{"formula": "trigonal Si₅C₃", "sg": "P3m1", "xc": "DFT (PBEsol)", "remark": "doubtful: it includes the strain energy of another functional's geometry", "ΔE_mix vs. P63/mmc C and P63/mmc Si [meV/atom]": 89.02}